DFT results

Task: estimate the r²SCAN+rVV10//rev-vdW-DF2 result for C₂H₆(ads) → C₂H₅(ads) + H(ads) on TiSi(210) (Si termination, b < c < a setting) (remark: not checked against measurements).
Answer: ΔE_rxn (species adsorbed separately) 0.49 eV

Task: estimate the transition-state theory on optB88-vdW//r²SCAN+rVV10 result for bis(cyclopentadienyl)nickel adsorbed on Ru(0001) (clean surface) (in-plane cell area 1.01 nm²) (remark: not checked against measurements; crowded by its periodic images; the adsorbed molecule has a nearly broken bond).
Answer: Arrhenius parameter Ea of molecular desorption at 250 °C 3.62 eV, log10 of the molecular desorption rate constant in s⁻¹ at 150 °C -24.5, log10 of the molecular desorption rate constant in s⁻¹ at 250 °C -16.2, log10 of the molecular desorption rate constant in s⁻¹ at 350 °C -10.6 and log10 of the molecular desorption rate constant in s⁻¹ at 450 °C -6.6

Task: estimate the RPBE result for a threefold-coordinated Ga atom with one dangling bond and three N neighbours, near the interface between SiO₂ and the polar faces of GaN (0.7 Å into the GaN from interface 1, the Ga face, (0001), of GaN against SiO2, total charge 0, reaction: among the atoms of Ga• + HCl, a step that breaks O-H and forms Ga-Cl) (remark: one path at one site in one model; a more direct path may be much lower; a doubtful saddle; no saddle lies above both ends; the products have a lower arrangement; not checked against measurements).
Answer: back-reaction barrier, Eb,rev 0.00 eV

Task: estimate the harmonic transition-state theory on RPBE//rev-vdW-DF2 result for the reaction Si2H6* → 2 SiH3* on Rh(111) precovered with 4.0 Cl per nm² (1.01 nm² cell) (remark: it may split as it lands; the path may rise further; only an estimate, as no saddle converged; further bonds break past the saddle; the reactant is unbound in this method, so this means little).
Answer: base-10 logarithm of the forward reaction rate constant in s⁻¹ at 200 °C 10.6, base-10 logarithm of the forward reaction rate constant in s⁻¹ at 300 °C 10.8 and base-10 logarithm of the forward reaction rate constant in s⁻¹ at 400 °C 10.9